DFT results

Sn on Ga's site near the interface of amorphous Al2O3 on amorphous InGaZnO4, 6.9 Å into the amorphous InGaZnO4 from interface 1; TASK (remark: one site in one model; shallow levels aren't counted); stable charge across the gap of amorphous InGaZnO4: 1 e
F-decorated O vacancy near the interface of amorphous SiO2 on amorphous InGaZnO4 (interface model 2), 0.5 Å deep in a-SiO2, measured from interface 2; DFT-HSE06 (remark: one site in one model; shallow levels aren't counted; includes a wider rearrangement of the stack); stable charge across the gap of amorphous InGaZnO4: 1 e
interstitial hydrogen near the interface between amorphous HfO2 and the underlying amorphous InGaZnO4, depth of 1.0 Å in amorphous InGaZnO4 from interface 2, 1 O neighbor(s) in charge state +1, 1 Hf and 1 In neighbor(s) in charge state -1; HISS (remark: one site in one model; shallow levels aren't counted); stable charge across the gap of amorphous InGaZnO4: 1 e